First-principles data

VSi (Fm-3m) by PBEsol => average DOS within approximately ±0.2 eV of the Fermi level 0.962 states/eV per atom, average Fermi velocity 3.623 10⁵ m/s, elastic stiffness constant C11 340.6 GPa, elastic stiffness constant C12 55.75 GPa, elastic stiffness constant C44 -5.95 GPa
costibite CoSbS (Pmn21), at 5 GPa by LDA (remark: doubtful) => average DOS within approximately ±0.2 eV of the Fermi level 0.169 states/eV per atom
TiWNi2 (P4/mmm) by PBEsol => average DOS within approximately ±0.2 eV of the Fermi level 0.946 states/eV per atom, average Fermi velocity 2.941 10⁵ m/s, spin polarization near the Fermi level 0.21 %
CoNiAs2 (P-3m1), -2.4% uniaxial strain along [11-20], other dimensions held by PBE => average DOS within approximately ±0.2 eV of the Fermi level 0.652 states/eV per atom, average Fermi velocity 4.411 10⁵ m/s, E(ε) − E(0) 5.351 meV per atom, uniaxial normal stress (compression negative) -5.283 GPa
MgLa6Al (P4/mmm) by PBEsol => average DOS within approximately ±0.2 eV of the Fermi level 1.285 states/eV per atom, G_VRH 21.42 GPa, Young's modulus (Voigt–Reuss–Hill average) 54.15 GPa, elastic stiffness constant C11 60.23 GPa, elastic stiffness constant C12 28.29 GPa, elastic stiffness constant C13 27.01 GPa
Pt2GaBi (Pmmn), -3% biaxial strain in the (001) plane by PBEsol => average DOS within approximately ±0.2 eV of the Fermi level 0.391 states/eV per atom, average in-plane stress (tensile positive) -4.540 GPa
FeS, sheet by r2SCAN => average DOS within approximately ±0.2 eV of the Fermi level 0.446 states/eV per atom
Nb4AsP3 (C2) by LDA => average DOS within approximately ±0.2 eV of the Fermi level 0.134 states/eV per atom
NdFeNi4 (P-6m2) by PBEsol => average DOS within approximately ±0.2 eV of the Fermi level 2.305 states/eV per atom, spin polarization near the Fermi level 31.64 %, highest spin moment of any atom 2.824 μ_B
PtNi3Si4 (Pm) by r2SCAN => average DOS within approximately ±0.2 eV of the Fermi level 0.286 states/eV per atom
Fe3CoPt4 (C2/m) by PBEsol => average DOS within approximately ±0.2 eV of the Fermi level 0.656 states/eV per atom, spin polarization near the Fermi level -40.03 %, highest spin moment of any atom 3.055 μ_B
PdPt3Ge2Si2 (Pm) by revPBE => average DOS within approximately ±0.2 eV of the Fermi level 0.282 states/eV per atom